formula  case  functional  remark  C 1s CLS w.r.t. C coordinated to 3 H and 1 N in a free Sn(NMe2)4 molecule [eV]  initial-state C 1s CLS (ref.: C bonded to 3 H and N in gas-phase Sn(NMe2)4) [eV]  final-state (screening) part of the C 1s shift (relative to C bonded to 3 H and N in gaseous Sn(NMe2)4) [eV]
pristine surface of amorphous InGaZnO₄  C atom (bonded to 3 H and N; C-N 1.44 Å; one of 7 alike) of intact adsorbed Sn(NMe2)4, adsorbed at an areal density of 0.86/nm²  r2SCAN ΔSCF on r2SCAN+rVV10 geometries  not checked against measurements; one small patch, and a learned potential made the glass  0.52  1.42  -0.90